DFT results

Calculations on Cs2F5O2Ta [P1, No. 1] with r²SCAN yield a formation energy from the elements of -2.95 eV/atom.
With r²SCAN, we obtain for MoCr2C2 [Cmcm] (no spin) a formation energy from the elements of 0.11 eV/atom.
With r2SCAN+rVV10, we obtain for potassium yttrium titanium telluride (KYTi2Te6) [P-31m, No. 162] a formation energy from the elements of -1.07 eV/atom.
Calculations on the Zr-Pt compound Zr3Pt [Pm-3n, No. 223] with GGA-PBE yield a formation energy from the elements of -0.57 eV/atom.